First-principles data

At the DFT (r2SCAN) level, CaMg5As4 (P-3m1) shows a harmonic average of the effective mass of holes over crystal directions of 0.270 m0.

At the r2SCAN+rVV10 level, ordered ScNbSn$_{0.5}$Ge$_{0.5}$ (Imma) (remark: doubtful: the cell and its end members may not have kept one structure) shows a ΔE$_{mix}$ vs. P4/nmm ScNbGe and P4/nmm ScNbSn of 24.32 meV atom⁻¹.

According to DFT (r2SCAN), PdNiO2 (R-3m) (+0.5% biaxial strain in the (0001) plane) has a minimum optical phonon frequency ω$_{min}$ at the Γ point (imaginary modes negative) of 146.6 cm⁻¹.

According to PET-OMat-S (machine-learned potential), AgCdCuGeS$_{2}$Te$_{2}$ (C2) has a formation energy of -0.25 eV/atom.

According to PET-OMat-S (machine-learned potential), Co$_{4}$Cu$_{3}$Ti (I4/mmm) (on the lattice of TiCo4Al3) (remark: without LO-TO splitting) has a maximum zone-center phonon frequency (no LO-TO splitting) of 245 cm⁻¹.

According to hybrid DFT (HSE06), aluminum sulfide (C2/m) has a calculated VBM–CBM gap of 2.52 eV. Experimentally, Al2S3 (P61) has a band gap of 4.1 eV.

According to DFT-PBEsol, Cl$_{4}$PbSn (P-1) has a compression modulus of 22 GPa.

At the hybrid DFT (HSE06) level, F$_{6}$NiPd (R-3) shows a calculated VBM–CBM gap of 3.14 eV.

At the PET-OMAD-S (machine-learned potential) level, CaLi$_{4}$Sb$_{2}$ (R-3m) shows a Hill-averaged shear modulus G$_{H}$ of 25.68 GPa, an aggregate Young's modulus Y (VRH) of 60.70 GPa, an elastic stiffness c11 of 78.97 GPa, an elastic stiffness c12 of 13.34 GPa, an elastic stiffness c13 of 10.81 GPa and an elastic stiffness c33 of 60.91 GPa.

At the PET-OMat-S (machine-learned potential) level, TaCrCoPt (P2/m) shows an atomic volume of 13.9 Å^3/atom.

At the hybrid DFT (HSE06) level, ordered Mg$_{0.8}$Zn$_{0.2}$S$_{0.4}$Se$_{0.6}$ (Imm2) (-0.75% biaxial strain in the (001) plane) shows a calculated VBM–CBM gap of 3.61 eV.

According to PET-OMat-S (machine-learned potential), AsGa$_{3}$InN$_{3}$ (Cm) (+3% biaxial strain in the (010) plane) has a minimum optical phonon frequency ω$_{min}$ at the Γ point (imaginary modes negative) of 77.10 cm⁻¹.